First-principles data

HSE06@PBE predicts that MoO12W3 in P4 ((100)-plane biaxial strain: -3.6%) has a calculated energy band gap of 2.4 eV.